crystal; space group; case; functional; remark; ionization potential (IP) [eV]
HfTiSnS6; R3, rhombohedral; two-dimensional (2D) nanosheet, 1-layer; MS1; doubtful; 6.8
YbOBr; P4/nmm; sheet, 2 layers; HSE06+D3(BJ); 4f levels left out; 8.0